Relaxed structures from a DFT study of randomly placed W atoms on Al sites in CuAl2 (I4/mcm); 11.9 per 100 lattice sites, or 18% of the Al sites

They can include metastable forms, forms that only their symmetry keeps from distorting, and reference structures, such as a clean host or a free molecule. Many lattices were held, and may come from another functional. Learned potentials proposed many of the starting structures, and made any amorphous part.

A periodic cell (115 Al, 70 Cu and 25 W atoms), relaxed in PBEsol with the lattice free:
210
Lattice="-11.5492 -6.0786 4.7319 -5.9088 12.3874 -4.78 -2.8577 -9.2103 -11.8677" pbc="T T T"
Cu -8.407 3.2 -15.527
W -8.416 -0.644 -14.365
Al -9.686 1.562 -14.321
Cu -8.911 -3.184 -13.097
Cu -11.447 0.231 -13.088
Cu -8.486 3.136 -13.039
Al -6.987 -2.091 -12.064
Al -7.89 -5.231 -11.971
Al -18.17 -1.716 -11.962
Al -7.886 0.94 -12.011
Al -10.946 -4.053 -11.915
Al -4.982 -3.95 -11.949
W -16.683 -3.857 -11.918
Al -13.569 1.312 -11.949
Al -10.646 2.437 -11.945
W -9.531 5.251 -11.948
W -13.618 -5.123 -11.794
Al -12.527 -1.804 -11.775
Al -9.737 -1.119 -11.835
W -15.264 -0.647 -11.817
W -3.527 -7.051 -11.725
Cu -5.775 -5.926 -10.759
Cu -8.563 -9.153 -10.691
Cu -17.453 -6.118 -10.707
Cu -11.454 -6.147 -10.677
Cu -8.855 -3.181 -10.711
Cu -14.505 -2.904 -10.706
Cu -6.036 -0.182 -10.698
Cu -11.6 0.353 -10.727
Cu -8.626 2.921 -10.686
Al -7.689 5.045 -9.883
Al -15.391 1.265 -9.764
Al -6.489 -10.047 -9.72
Al -15.39 -5.018 -9.727
Al -16.546 -1.937 -9.704
Al -16.688 -8.236 -9.588
W -4.632 -8.023 -9.638
Al -7.499 -7.194 -9.646
Al -13.524 -6.956 -9.577
Al -3.673 -5.251 -9.552
Al -18.191 -4.084 -9.577
Al -6.768 -4.036 -9.574
Al -6.6 2.103 -9.588
Al -10.489 4.388 -9.577
Al -10.466 -8.089 -9.501
Al -9.473 -5.249 -9.475
Al -12.545 -3.958 -9.474
Al -4.962 -2.063 -9.486
Al -8 -1.149 -9.466
Al -13.634 -0.894 -9.493
Al -12.394 2.431 -9.466
Al -9.483 -11.104 -9.423
W -12.29 -9.879 -9.406
W -10.782 -1.819 -9.39
Al -19.309 -0.895 -9.352
Al -9.632 0.997 -9.388
Cu -11.437 -12.154 -8.364
Cu -14.595 -8.998 -8.386
Cu -17.531 -6.242 -8.391
Cu -17.308 0.176 -8.385
Cu -5.879 6.342 -8.41
Cu -8.42 -9.04 -8.285
Cu -11.495 -5.999 -8.305
Cu -5.715 -5.938 -8.337
Cu -8.738 -3.214 -8.3
Cu -14.627 -2.978 -8.321
Cu -5.904 -0.018 -8.349
Cu -11.765 0.341 -8.324
Cu -8.654 3.103 -8.323
Cu -14.457 3.278 -8.319
Al -13.456 -11.003 -7.264
W -10.726 -9.901 -7.274
Al -6.871 4.407 -7.257
Al -7.845 7.285 -7.313
Al -12.592 -8.028 -7.24
Al -15.478 -7.029 -7.163
Al -16.383 -4.406 -7.223
Al -4.765 -3.998 -7.177
Al -10.878 -3.811 -7.166
W -17.836 -2.237 -7.213
Al -3.837 -0.915 -7.16
Al -16.521 2.316 -7.24
Al -12.358 4.323 -7.221
Al -6.427 -7.957 -7.148
Al -9.542 -7.147 -7.114
Al -7.735 -5.126 -7.101
Al -1.889 -5.055 -7.121
Al -6.804 -2.086 -7.143
W -9.797 -1.072 -7.143
Al -15.431 -0.94 -7.123
Al -7.925 0.898 -7.09
Al -13.766 1.103 -7.126
W -13.606 -5.132 -7.034
Al -12.68 -1.903 -6.989
Al -10.692 2.171 -6.997
Al -9.633 5.159 -6.965
W -5.458 2.268 -6.916
Cu -11.566 -12.101 -5.955
Cu -14.547 -9.073 -5.982
Cu -14.764 -2.998 -5.968
Cu -2.873 -2.921 -5.988
Cu -17.347 0.236 -6.048
Cu -8.621 3.085 -5.963
Cu -14.337 3.373 -5.986
Cu -5.854 6.173 -5.992
Cu -8.411 -9.01 -5.905
Cu -11.479 -6.175 -5.939
Cu -5.651 -5.943 -5.912
Cu -8.644 -3.12 -5.906
Cu -5.898 -0.132 -5.949
Cu -11.744 0.124 -5.933
Cu -11.557 6.39 -5.945
Cu -8.613 9.32 -5.95
Al -12.385 -10.095 -4.853
Al -3.471 -5.15 -4.89
W -12.597 -3.975 -4.886
W -10.858 -2.106 -4.853
Al -3.983 1.06 -4.886
W -18.068 2.533 -4.919
Al -10.546 -8.225 -4.793
Al -13.555 -6.951 -4.815
Al -9.686 -4.997 -4.774
Al -16.58 -1.852 -4.794
W -13.993 -0.717 -4.753
Al -15.528 1.447 -4.805
W -11.139 3.925 -4.808
W -5.264 3.883 -4.837
Al -13.536 5.402 -4.754
Al -6.853 8.022 -4.838
Al -7.629 -6.953 -4.718
Al -15.439 -5.126 -4.704
Al -6.603 -3.969 -4.74
Al -4.769 -2.002 -4.706
Al -7.952 -0.979 -4.695
Al -9.726 0.985 -4.688
Al -12.738 1.911 -4.71
Al -9.614 7.361 -4.733
W -5.258 10.063 -4.703
Al -7.944 5.113 -4.631
Al -6.851 1.84 -4.548
Cu -14.385 -9.071 -3.673
Cu -11.525 -6.148 -3.572
Cu -14.766 -3.102 -3.589
Cu -2.778 -2.974 -3.571
Cu -5.787 -0.15 -3.551
Cu -8.889 3.006 -3.61
Cu -2.965 3.006 -3.605
Cu -14.364 3.339 -3.577
Cu -5.977 6.153 -3.565
Cu -11.572 6.303 -3.561
Cu -5.533 -5.939 -3.54
Cu -8.649 -3.081 -3.527
Cu -11.761 0.045 -3.524
Cu -8.517 9.302 -3.538
Al -12.744 -1.998 -2.659
W -6.65 3.837 -2.563
Al -13.525 -5.005 -2.46
Al -10.804 -3.894 -2.493
Al -9.819 -1.055 -2.451
Al -4.056 4.988 -2.498
Al -12.395 -8.137 -2.363
Al -9.46 -7 -2.406
Al -0.755 -2.007 -2.444
Al -15.593 -1.13 -2.418
W -7.963 0.771 -2.382
Al -13.848 0.926 -2.406
Al -10.808 2.147 -2.353
Al -16.629 2.294 -2.372
Al -9.798 4.925 -2.413
Al -7.997 7.091 -2.372
Al -7.652 -5.041 -2.343
Al -4.78 -3.846 -2.286
Al -4.881 1.925 -2.327
Al -10.791 8.507 -2.333
Al -6.738 -2.02 -2.221
Al -1.912 1.117 -2.237
Al -12.475 4.278 -2.169
Al -15.36 5.207 -2.248
Al -13.527 7.301 -2.169
Al -3.732 -0.983 -2.147
Cu -14.572 3.036 -1.251
Cu -11.479 -5.977 -1.218
Cu -14.529 -3.068 -1.235
Cu -8.798 -3.041 -1.173
Cu -5.757 -0.085 -1.157
Cu -11.815 0.026 -1.179
Cu -8.752 2.986 -1.196
Cu -2.856 3.179 -1.232
Cu -11.497 6.344 -1.181
Al -6.724 1.959 -0.229
W -3.516 0.953 -0.063
Al -10.415 -7.976 0.006
Al -13.515 -6.96 -0.009
Al -9.501 -5.066 0.047
Al -12.488 -3.948 -0.047
Al -13.864 -0.922 -0.024
Al -1.796 -0.912 -0.044
Al -9.658 1.023 -0.016
Al -12.568 2.217 -0.017
Al -6.743 -4.039 0.094
W -4.866 -2.259 0.134
Al -10.688 -1.897 0.117
Al -7.795 -0.875 0.059
Al -15.684 1.24 0.114
Cu -11.495 -5.955 1.162
Cu -8.704 -2.961 1.184
Cu -11.741 0.116 1.15
Al -10.673 -3.85 2.419
Al -12.485 -1.948 2.35
Cu -11.371 -6.019 3.49

A periodic cell (115 Al, 70 Cu and 25 W atoms), relaxed in PBEsol with the lattice free:
210
Lattice="-2.9652 -2.9957 -11.8304 -2.8345 -15.0377 2.3487 -14.96 3.1655 2.3568" pbc="T T T"
Cu -8.918 -2.938 -10.656
Cu -6.014 -6.066 -10.603
Cu -3.005 -3.132 -10.605
W -4.999 -14.077 -9.604
W -11.101 -8.082 -9.612
Al -10.041 -4.795 -9.619
Al -6.702 -16.126 -9.468
Al -7.962 -13.013 -9.481
Al -6.89 -3.848 -9.476
Al -12.788 -3.722 -9.51
Al -9.815 -11.001 -9.447
Al -6.843 -9.923 -9.385
Al -4.984 -8.031 -9.445
Al -8.129 -6.842 -9.414
Al -3.905 -5.141 -9.378
Al -5.051 -2.042 -9.411
Al -13.841 -0.84 -9.371
W -11.004 -1.806 -9.202
Cu -8.72 -15.082 -8.302
Cu -11.746 -11.975 -8.319
Cu -6.021 -12.027 -8.288
Cu -14.874 -8.778 -8.312
Cu -5.983 -5.953 -8.278
Cu -11.861 -5.913 -8.299
Cu -17.886 -5.75 -8.344
Cu -2.88 -3.07 -8.266
Cu -8.876 -3.025 -8.271
Cu -14.914 -2.9 -8.34
Cu -8.87 -8.971 -8.232
W -14.032 -11.097 -7.292
Al -6.65 -14.196 -7.192
Al -12.65 -14.028 -7.212
Al -11.038 -9.837 -7.211
Al -12.852 -7.901 -7.205
Al -9.895 -6.959 -7.166
Al -16.886 -3.834 -7.169
W -12.699 -1.971 -7.243
Al -15.771 -0.824 -7.172
Al -10.771 -15.997 -7.096
W -18.613 -14.131 -7.137
Al -9.846 -13.128 -7.149
Al -15.884 -12.866 -7.134
Al -7.974 -11.054 -7.101
W -17.083 -9.635 -7.09
Al -6.839 -8.055 -7.063
Al -13.771 -4.795 -7.124
Al -4.993 -3.933 -7.052
Al -10.928 -3.829 -7.118
W -9.712 -0.761 -7.138
Al -18.912 -7.781 -7.03
Al -4.037 -7.016 -6.988
W -15.737 -6.643 -7.016
Al -7.896 -4.906 -7.044
W -6.808 -2.025 -7.046
W -4.939 -9.972 -6.913
Cu -11.763 -11.894 -5.969
Cu -14.73 -8.88 -5.976
Cu -17.966 -5.69 -5.968
Cu -14.905 -2.843 -5.952
Cu -8.657 -15.004 -5.926
Cu -14.733 -14.671 -5.908
Cu -6.023 -12.189 -5.933
Cu -17.826 -11.864 -5.92
Cu -8.987 -9.041 -5.886
Cu -5.951 -5.956 -5.893
Cu -11.827 -5.898 -5.922
Cu -2.856 -3.053 -5.894
Cu -8.945 -2.951 -5.859
W -3.876 -11.071 -4.989
W -16.933 -7.832 -5.018
Al -19.718 -12.955 -4.886
Al -13.76 -12.74 -4.867
Al -15.822 -10.785 -4.93
Al -12.855 -9.934 -4.872
Al -18.823 -9.757 -4.885
Al -11.024 -1.744 -4.909
Al -16.826 -13.954 -4.804
Al -4.803 -14.047 -4.812
W -5.166 -8.27 -4.814
Al -13.971 -6.858 -4.812
Al -9.785 -5.049 -4.765
Al -15.82 -4.941 -4.799
Al -12.775 -3.702 -4.753
Al -7.939 -0.819 -4.843
Al -6.701 -16.087 -4.75
W -10.723 -13.991 -4.656
Al -7.964 -13.003 -4.652
Al -9.808 -11.105 -4.669
Al -6.903 -10.153 -4.738
Al -10.914 -8.02 -4.713
Al -7.905 -7.007 -4.738
Al -6.896 -3.777 -4.691
Al -4.989 -2.07 -4.708
Al -16.972 -1.976 -4.747
Al -13.76 -0.935 -4.748
Al -15.746 1.011 -4.736
Al -4.029 -4.941 -4.554
Cu -14.717 -14.707 -3.576
Cu -5.86 -12.082 -3.559
Cu -17.723 -11.933 -3.57
Cu -11.903 -11.806 -3.557
Cu -2.856 -8.994 -3.6
Cu -14.809 -8.882 -3.589
Cu -11.887 -6.001 -3.605
Cu -17.764 -5.703 -3.583
Cu -14.896 -2.92 -3.591
Cu -9.162 -2.917 -3.554
Cu -8.596 -15.054 -3.502
Cu -8.845 -8.975 -3.529
Cu -6.04 -5.902 -3.532
Cu -2.917 -2.947 -3.539
Cu -11.924 0.245 -3.539
Al -4.829 -9.987 -2.566
Al -3.732 -12.86 -2.476
Al -16.879 -9.743 -2.514
Al -3.995 -7.022 -2.543
Al -15.937 -6.944 -2.501
Al -4.9 -15.939 -2.417
Al -12.601 -13.95 -2.432
Al -15.734 -12.805 -2.372
Al -13.87 -10.851 -2.366
Al -12.755 -8.073 -2.427
Al -6.719 -8.08 -2.424
Al -2.024 -5.117 -2.421
Al -13.888 -4.944 -2.437
Al -17.058 -3.712 -2.383
W -12.543 -2.132 -2.4
Al -9.977 -0.87 -2.371
Al -15.761 -0.847 -2.41
Al -13.991 1.165 -2.371
Al -6.834 -13.928 -2.26
W -9.92 -13.024 -2.347
Al -7.944 -11.172 -2.314
Al -10.733 -10.004 -2.286
Al -9.748 -6.882 -2.327
Al -7.97 -4.847 -2.292
W -5.337 -3.597 -2.336
Al -7.209 -1.806 -2.297
Al -3.942 -1.011 -2.258
Al -10.92 -4.127 -2.227
Cu -17.804 -11.86 -1.213
Cu -5.744 -11.938 -1.207
Cu -11.915 -11.807 -1.16
Cu -8.723 -9.024 -1.2
Cu -2.939 -8.902 -1.2
Cu -14.816 -8.848 -1.207
Cu -11.916 -6.11 -1.223
Cu -5.887 -5.963 -1.192
Cu -2.948 -3.116 -1.203
Cu -14.919 -2.942 -1.247
Cu -9.076 -2.928 -1.159
Cu -12.006 0.237 -1.191
Cu -8.731 -15.025 -1.133
Cu -5.908 0.038 -1.134
Al -13.886 -0.965 -0.184
Al -3.96 -5.011 -0.082
Al -12.797 -3.823 -0.114
W -8.23 -0.611 -0.136
Al -15.785 1.003 -0.071
W -10.937 -14.077 0.007
Al -4.942 -14.107 -0.021
Al -13.869 -12.794 -0.017
Al -3.704 -10.987 -0.03
Al -15.798 -10.833 -0.029
Al -5.001 -7.992 -0.023
Al -16.838 -7.74 0.017
Al -7.822 -7.03 0.018
Al -1.938 -6.969 0.009
Al -13.998 -6.795 -0.003
Al -15.847 -4.915 0.001
Al -0.945 -3.986 -0.037
Al -6.99 -3.876 0.015
Al -5.043 -2.016 -0.017
Al -11.001 -1.838 -0.044
Al -1.921 -1.214 -0.004
Al -9.961 1.205 0.05
Al -6.82 -10.053 0.102
Al -12.764 -9.733 0.086
Al -10.761 -7.967 0.055
W -9.611 -5.202 0.095
Al -7.86 -12.981 0.185
Al -9.787 -11.172 0.173
Cu -5.724 -12.057 1.141
Cu -17.825 -11.775 1.147
Cu -8.835 -9.079 1.15
Cu -11.955 -5.841 1.088
Cu -14.875 -2.865 1.125
Cu -11.938 -11.845 1.178
Cu -3.059 -8.865 1.186
Cu -14.896 -8.809 1.155
Cu -5.867 -5.967 1.224
Cu -9.044 -2.812 1.168
Cu -12.022 0.122 1.152
W -6.444 -14.34 2.321
Al -10.904 -3.94 2.261
Al -12.799 -2.014 2.333
Al -13.98 1.12 2.342
Al -9.898 -13.028 2.382
Al -15.718 -12.777 2.381
W -7.949 -11.229 2.363
Al -13.877 -10.881 2.387
W -11.081 -9.598 2.43
Al -9.969 -6.95 2.394
Al -16.828 -9.832 2.505
Al -12.963 -7.717 2.451
Al -13.892 -4.828 2.501
W -15.79 -6.729 2.674
Cu -17.83 -11.973 3.484
Cu -11.803 -11.851 3.535
Cu -14.839 -8.956 3.534

A periodic cell (115 Al, 70 Cu and 25 W atoms), relaxed in PBEsol with the lattice free:
210
Lattice="11.8656 -6.068 0.036 -2.9225 -9.0901 11.9011 -2.9737 -9.0461 -11.8811" pbc="T T T"
Cu -2.886 -9.114 -10.724
Al 6.965 -14.21 -9.624
Al 3.968 -12.923 -9.517
Al 2.022 -11.017 -9.393
Al -0.985 -10.09 -9.275
Cu 8.823 -15.131 -8.294
Cu 2.949 -14.872 -8.294
Cu 6.001 -12.315 -8.26
Cu 0.027 -12.136 -8.3
Cu 2.953 -9.015 -8.298
Al -1.15 -14.039 -7.104
W -2.197 -11.286 -7.09
Al 3.972 -11.009 -7.11
Al 6.889 -10.248 -7.132
W 0.808 -9.876 -7.088
W -0.943 -8.099 -7.115
Al 6.861 -16.236 -7.014
Al 4.987 -14.242 -7.006
Al 2.015 -12.867 -7.025
Al 7.909 -13.187 -6.885
Cu 2.766 -14.994 -5.955
Cu 5.806 -18.22 -5.89
Cu 8.798 -15.223 -5.904
Cu -0.067 -12.133 -5.884
Cu 5.836 -12.115 -5.878
Cu 3.049 -9.025 -5.876
Cu 0.197 -5.988 -5.903
Al -0.986 -10.022 -4.883
W -2.029 -6.993 -4.855
Al -1.035 -4.106 -4.861
Al 6.803 -20.196 -4.769
Al -2.207 -13.006 -4.795
Al 0.87 -8.193 -4.75
Al 7.752 -17.123 -4.69
Al 1.955 -17.034 -4.732
Al -1.062 -16.089 -4.667
W 4.839 -16.083 -4.746
Al 0.749 -14.127 -4.694
Al 3.86 -13.079 -4.734
W 8.062 -11.355 -4.724
Al 1.793 -10.964 -4.701
W 6.636 -14.424 -4.632
Al 5.083 -9.987 -4.642
Al 7.015 -8.143 -4.518
Al 4.109 -7.141 -4.536
Cu 2.752 -14.966 -3.554
Cu -2.909 -9.074 -3.579
Cu 9.038 -9.134 -3.561
Cu 0.07 -6.026 -3.583
Cu 5.795 -18.235 -3.475
Cu -3.078 -15.071 -3.516
Cu -0.18 -12.09 -3.494
Cu 5.808 -12.103 -3.526
Cu 2.969 -9.128 -3.519
Al 7.839 -13.161 -2.547
Al 9.819 -11.268 -2.451
Al -0.976 -8.006 -2.476
Al 3.851 -16.967 -2.386
Al -4.979 -16.175 -2.358
W 6.775 -15.935 -2.409
Al 4.941 -14.11 -2.413
Al -3.961 -12.895 -2.407
Al 7.033 -10.111 -2.419
Al 10.973 -8.108 -2.389
Al 2.055 -7.113 -2.394
W 3.908 -5.262 -2.426
Al 1.023 -4.087 -2.418
Al 1.98 -19.126 -2.31
Al -1.058 -14.152 -2.272
Al 1.888 -12.932 -2.345
Al -2.06 -10.989 -2.323
Al 3.921 -11.047 -2.296
W 0.785 -9.904 -2.289
W 5.183 -8.285 -2.323
W 8.317 -6.923 -2.317
Al 5.116 -20.263 -2.239
Al -1.961 -17.044 -2.224
W 0.783 -16.051 -2.009
Cu -0.071 -18.301 -1.184
Cu 8.905 -15.017 -1.151
Cu 2.985 -14.854 -1.172
Cu 5.958 -12.047 -1.153
Cu 9.053 -9.2 -1.176
Cu 6.079 -6.08 -1.176
Cu -0.003 -6.03 -1.198
Cu 2.922 -3.078 -1.203
Cu 3.135 -21.179 -1.12
Cu 5.836 -18.074 -1.107
Cu -3.118 -14.976 -1.119
Cu -0.126 -12.097 -1.113
Cu 3.012 -9.083 -1.117
W 2.161 -17.193 -0.241
Al 4.074 -7.021 -0.166
Al 5.009 -4.041 -0.226
Al 0.922 -8.146 -0.066
Al 6.99 -8.088 -0.145
Al 2.162 -5.155 -0.08
Al 8.063 -5.136 -0.116
W 5.506 -21.887 0.025
Al 1.087 -20.177 -0.003
Al -1.97 -19.196 -0.023
Al 7.889 -17.024 -0.019
Al 4.964 -16.059 -0.046
W -0.836 -16.042 0.039
Al 6.88 -14.146 -0.025
Al 1.943 -11.053 -0.038
Al -0.903 -10.023 0
Al 9.903 -7.072 -0.034
Al -2.057 -6.945 0
Al -0.914 -4.041 0.03
Al 0.987 -2.125 0.034
Al -3.757 -17.115 0.055
Al 0.966 -14.161 0.068
Al -2.018 -13.051 0.132
Al 3.92 -12.942 0.063
Al 5.105 -9.911 0.056
Al 6.995 -19.843 0.175
Al 3.903 -19.192 0.171
Al 7.934 -11.069 0.155
Cu 0.063 -6.058 1.145
Cu 3.106 -21.345 1.207
Cu 0.008 -18.232 1.19
Cu 3.116 -15.082 1.198
Cu 5.952 -12.093 1.191
Cu -2.909 -9.051 1.178
Cu 8.927 -9.052 1.206
Cu 2.963 -8.998 1.223
Cu 5.992 -5.912 1.215
Cu 3.037 -3.031 1.194
Cu 6.003 -17.966 1.297
Cu -2.981 -15.028 1.277
Cu 0.059 -12.123 1.266
Al 1.159 -16.346 2.169
Al 3.84 -17.285 2.323
Al -0.887 -8.118 2.321
Al 3.945 -5.016 2.333
Al 5.003 -20.257 2.381
W 2.078 -19.264 2.442
Al -2.02 -17.204 2.418
Al -0.758 -14.343 2.373
Al 2.263 -13.094 2.439
Al -1.967 -11.112 2.425
Al 9.764 -11.136 2.419
Al 0.966 -10.056 2.403
Al 4.906 -7.879 2.427
Al 7.888 -7.065 2.391
Al 2.033 -6.952 2.375
Al 0.916 -3.965 2.414
Al -4.985 -16.126 2.463
Al 7.882 -13.183 2.463
Al 3.98 -11.036 2.494
W 6.562 -9.815 2.523
Al 10.923 -8.124 2.494
Al 5.044 -14.18 2.615
Al -3.828 -12.976 2.561
Al 7.02 -16.111 2.674
Cu -0.07 -6.111 3.531
Cu 5.94 -18.266 3.6
Cu 3.006 -15.239 3.56
Cu -2.895 -15.073 3.604
Cu 0.215 -12.204 3.576
Cu 5.91 -12.157 3.579
Cu -2.794 -9.075 3.586
Cu 8.824 -9.065 3.571
Cu 2.889 -8.925 3.584
Al 2.13 -17.346 4.629
Al 7.797 -11.064 4.663
Al 2.162 -10.957 4.746
W 5.042 -9.99 4.698
Al 3.809 -6.91 4.749
W -0.942 -3.965 4.73
Al -0.959 -16.218 4.807
Al 5.107 -16.187 4.775
Al 1.087 -14.288 4.78
W 6.854 -14.265 4.8
Al -1.742 -13.145 4.8
W -3.628 -11.358 4.807
Al -0.899 -10.256 4.806
Al 0.822 -8.155 4.769
Al 6.799 -8.025 4.787
Al -2.185 -6.958 4.773
Al 6.88 -20.327 4.858
W 3.716 -12.989 4.869
Cu 3.067 -15.368 5.925
Cu 0.302 -12.193 5.943
Cu 5.909 -18.241 5.959
Cu 5.966 -12.078 5.999
Cu -2.827 -9.104 5.977
Cu 2.924 -8.941 5.966
Cu -0.085 -6.134 5.961
Al 6.923 -16.104 7.016
Al 5.074 -14.127 7.106
Al 7.945 -13.184 7.113
Al -2.054 -11.239 7.123
Al 3.917 -11.192 7.116
Al 6.726 -9.937 7.123
Al -0.663 -14.284 7.199
Al 1.023 -10.112 7.231
Al -0.851 -8.16 7.169
Al 2.229 -13.22 7.285
Cu 3.211 -15.199 8.347
Cu 0.001 -12.138 8.273
Cu -2.845 -9.135 8.343
Cu 2.996 -9.051 8.32
Cu 6.08 -12.01 8.383
W 3.967 -12.984 9.542
W 2.191 -11.366 9.494
Al -0.755 -10.095 9.523
Al 7.113 -14.056 9.671
Cu -2.757 -9.173 10.728
